At the DFT (r2SCAN) level, Sr3YScAs4 (Cmc21) shows a density of 4.41 g/cm³, an E_hull (compound itself excluded from the hull) of 144 meV per atom and a cohesive energy Ec of 4.16 eV per atom.

According to DFT (r2SCAN), SrTaCu2As3 (P21/c) has a density of 6.50 g/cm³ and a cohesive energy Ec of 4.30 eV per atom.